Simulation summary

When amorphous Ni-P-Zr (11 at.% P and 7 at.% Zr, balance Ni) is calculated with r2SCAN meta-GGA (remark: a learned potential made the glass), the mass density is 8.42 g/cm3.

We ran r2SCAN+rVV10 on amorphous Te-Sb-As (32 at.% Sb and 25 at.% As, balance Te) (remark: a learned potential made the glass) and found that its mass density is 5.724 g/cm3, its tensile modulus is 23.178 GPa, its mean coordination number is 2.733, its mean bond distance is 2.776 Å and its ΔE<sub>form</sub> is 0.050 eV per atom.

When amorphous SiAlON (35.4 at.% Si, 2.3 at.% Al, 38.7 at.% O and 23.7 at.% N) is calculated with r2SCAN+rVV10 (remark: a learned potential made the glass), the mass density is 2.596 g/cm3, the tensile modulus is 136.292 GPa, the average cation coordination number is 3.982, the mean bond distance is 1.684 Å and the ΔE<sub>form</sub> is -2.130 eV per atom.

We ran r2SCAN+rVV10 on amorphous ZrAlON (24.6 at.% Zr, 15.7 at.% Al, 33.4 at.% O and 26.3 at.% N) (remark: a learned potential made the glass; this method failed its lab check; its conductivities tend to be low) and found that its κ<sub>AF</sub>(100 K) is 0.456 W/mK, its κ<sub>AF</sub>(150 K) is 0.657 W/mK, its κ<sub>AF</sub>(200 K) is 0.807 W/mK, its κ<sub>AF</sub>(250 K) is 0.916 W/mK, its κ<sub>AF</sub>(400 K) is 1.10 W/mK and its κ<sub>AF</sub>(500 K) is 1.15 W/mK.

We ran r2SCAN+rVV10 on amorphous SiB<sub>0.833</sub>C<sub>1.583</sub>N<sub>0.75</sub> (density 3.048 g/cm³) (remark: a learned potential made the glass) and found that its minimum thermal conductivity at 300 K (Cahill-Pohl model) is 1.8 W/mK, its high-temperature limit of the Cahill-Pohl minimum thermal conductivity is 3.3 W/mK, its longitudinal speed of sound is 11.8 km/s and its shear sound velocity is 6.74 km/s.

When amorphous titanium lanthanum oxide (Ti<sub>0.88</sub>La<sub>0.12</sub>O<sub>1.94</sub>) is calculated with r2SCAN+rVV10 (remark: a learned potential made the glass), the ⟨Z*⟩ of La is 4.54 e, the ⟨Z*⟩ of O is -2.64 e and the ⟨Z*⟩ of Ti is 5.21 e.

When O vacancy in amorphous La2Hf2O7 is calculated with HSE06 hybrid DFT (remark: this method failed its lab check; a learned potential made the glass), the CTL standard deviation across sites, (+2/+1), relative to E<sub>VBM</sub> is 0.25 eV, the CTL standard deviation across sites, (+1/0), relative to E<sub>VBM</sub> is 0.30 eV, the CTL standard deviation across sites, (0/-1), relative to E<sub>VBM</sub> is 0.20 eV, the CTL standard deviation across sites, (-1/-2), relative to E<sub>VBM</sub> is 0.33 eV and the CTL standard deviation across sites, (0/-2), relative to E<sub>VBM</sub> is 0.24 eV.

We ran HSE06 hybrid DFT on an Ag<sub>i</sub> center in amorphous Al<sub>2</sub>O<sub>3</sub> (site-averaged) (remark: this method failed its lab check; a learned potential made the glass) and found that its (2+/1+) CTL above the VBM is 0.43 eV, its (2+/1+) CTL below the CBM is 5.03 eV, its (1+/0) CTL above the VBM is 4.42 eV, its donor ionization energy (1+/0) is 1.05 eV, its acceptor ionization energy (0/1−) is 4.14 eV and its (0/1−) CTL below the CBM is 1.33 eV.